Simulation summary

| Compound | Symmetry | Case | Method | IP [eV] |
|---|---|---|---|---|
| tin platinum sulfide SnPt<sub>3</sub>S<sub>8</sub> | P-3m1 | isolated sheet, 1 layer | PBE+D3(BJ) | 6.1 |